Compound; Space group; Theory; Remark; net spin moment [μB per atom]
Au₇F₄₈GeSb₇Tc; P1, No. 1; r2SCAN+rVV10; the magnetic order is undecided; 0.08